First-principles data

Pb2ZrNbO6 (space group P4/m, No. 83) by MACE-MPA-0 (machine-learned potential) => volume 14.2 Å³/atom
H4PF (space group P63mc), Se substituting for F, 1 in 6 by DFT (r2SCAN) => net spin moment of the cell 1 μB, largest spin moment on one atom 0.090 μB
hcp elemental ruthenium(0001) surface (space group P63/mmc, No. 194), 6.4 Å thick film by DFT-PBEsol => surface energy 2.93 J/m2
sillimanite (Al2SiO5) (space group Pnma, No. 62), N-for-O substitution (next to 1 Si), substitution level 1/20 by DFT (r2SCAN) => substitution energy 5.16 eV
TiTaAl4 (space group Amm2), (010) surface, 7.9 Å film by SevenNet-l3i5 (machine-learned potential) => surface energy 1.76 J/m2
MnS2 (manganese disulphide) (space group Fd-3m, No. 227), Cr-for-Mn substitution, Cr doping level: 25% by DFT (LDA) => density of states within about 0.4 eV of the Fermi level 0.583 states/eV per atom, net spin moment of the cell 9.861 μB, largest spin moment on one atom 2.551 μB
MoSSe (space group P-6m2, No. 187), Fe-for-Mo substitution (next to 6 Se), substitution level 1/8 by MACE-MPA-0 (machine-learned potential) (remark: doubtful: it includes the strain energy of another functional's geometry) => substitution energy 1.99 eV
Al (aluminium), slab cut parallel to the (0001) plane, t ≈ 12 Å, outermost Al atoms replaced with Co by revPBE (remark: doubtful) => density of states within about 0.2 eV of the Fermi level 0.682 states/eV per atom